PbLaCuS₃ [Pnma, #62] / r2SCAN+rVV10 / magnetic moment 0.00 Bohr magnetons per atom
LiTl₂NbS₄ [Fddd, #70] / r2SCAN+rVV10 / magnetic moment 0.00 Bohr magnetons per atom
Ni2Cu3Ga8 [R-3m] / r²SCAN / magnetic moment 0.00 Bohr magnetons per atom
Pb2GeO4 [P42/mbc] / r2SCAN+rVV10 / magnetic moment 0.00 Bohr magnetons per atom
Sc₃CO₂ [C2/m, #12] / r²SCAN / magnetic moment 0.00 Bohr magnetons per atom
CdAlAsSe [Pca21] / r²SCAN / magnetic moment 0.00 Bohr magnetons per atom
HfZr [P6̄m2, #187] / LDA / magnetic moment 0.00 Bohr magnetons per atom
Cu₂GaO₂(BO₃) [P2₁/c, #14] / r²SCAN / magnetic moment 0.00 Bohr magnetons per atom
Mg₇Sn₃O₂ [Cmmm, #65] / r²SCAN / magnetic moment 0.00 Bohr magnetons per atom
silver orthovanadate (Ag₃VO₄) [C2/c, #15] / r²SCAN / magnetic moment 0.00 Bohr magnetons per atom
Ba₁₆Hf₃Ti₁₂GeO₄₈ [I4mm, #107] / HSE06 / magnetic moment 0.00 Bohr magnetons per atom
LaPO [P2₁/m, #11] / r²SCAN / magnetic moment 0.00 Bohr magnetons per atom
Sc₃TaO₇ [Amm2, #38] / r²SCAN / magnetic moment 0.00 Bohr magnetons per atom
PbCuF₆ [P1̄, #2] / r2SCAN+rVV10 / magnetic moment 0.12 Bohr magnetons per atom
Pt₁₂Si₅ [P4/n, #85] / r²SCAN / magnetic moment 0.00 Bohr magnetons per atom
Bi4Te3Se3 [R3m] / r2SCAN+D4 / magnetic moment 0.00 Bohr magnetons per atom